* amorphous 5:1:6 indium-gallium-zinc oxide, O atom (of those within 4 Å) whose 1s level changes most at an O vacancy (charge +2): HSE06 ΔSCF on r²SCAN geometries (remark: not checked against measurements; a learned potential made the glass; without the cell's charged background, about 0.2 eV higher per unit of positive charge; some sites aren't minima in HSE06; some sites include a lasting rearrangement of the glass) site-averaged oxygen 1s core-electron binding energy shift (ΔCEBE) for the 5 sites bonded to 1 indium and 3 zinc atoms, relative to the oxygen mean in the defect-free film 0.64 eV
* Ru(0001) with a quarter monolayer of atomic oxygen adsorbed at hcp hollows in a (2×2) arrangement, O atom (bonded to C, and to Ru of the surface; one of 3 alike) of intact adsorbed Co(CO)3(NO), at a coverage of 0.99/nm²: r²SCAN ΔSCF on r²SCAN+rVV10 geometries (remark: not checked against measurements) ΔBE(O 1s) vs. O bonded to C in Co(CO)₃(NO)(g) (adsorbate-free surface work function Φ added) -3.91 eV, O 1s BE shift, initial-state part (adsorbate-free surface WF added, reference: O bonded to C in gas-phase Co(CO)₃(NO)) -0.56 eV, electronic relaxation part of the work-function-corrected oxygen 1s XPS shift vs. O attached to C in Co(CO)₃(NO) vapour (Φ of the adsorbate-free surface added) -3.35 eV